First-principles data

formula, space group, system, functional, remark, result, measured
Bi3Sb2Te, P-3m1, -, r2SCAN meta-GGA, -, bulk modulus 55 GPa, -
Ti2PdSi2, Immm, -, r2SCAN meta-GGA, -, density 5.750 g/cm³; mean distance to the nearest neighbour 2.466 Å; lattice constant a 3.760 Å; lattice constant b 5.235 Å; lattice constant c 7.579 Å; mean distance from the Ti site to its 15 nearest neighbours 2.956 Å, -
bixbyite indium sesquioxide, Ia-3, "biaxial ε∥ = -1.5%, (111) plane", DD-r2SCANH, -, calculated smallest direct gap 3.621 eV, unstrained In2O3 (Ia-3): band gap 2.61 eV
Sr3Sc2O6, I4/mmm, -, GGA-PBEsol, -, elastic constant C13 64.78 GPa; elastic constant C33 184.8 GPa; elastic constant C44 48.08 GPa; Poisson's ratio (Hill average) 0.296; longitudinal speed of sound in a polycrystal 6.293 km/s; transverse speed of sound in a polycrystal 3.385 km/s, -
CsPbInCl6, P312, -0.8% uniaxial deformation along [11-20], r2SCAN meta-GGA, -, volume 37.3 Å³/atom, -
WTiMo2Te8, Pmm2, -, r2SCAN-L, doubtful: it includes the strain energy of another functional's geometry, formation energy -0.31 eV/atom, -
BAlN2, R3m, -, mBJ, -, electron effective mass 0.44 m_e, -
4H hexagonal elemental silver, -, -1.2% uniaxial deformation along [11-20], r2SCAN meta-GGA, doubtful, energy relative to the unstrained cell 0.840 meV/atom, -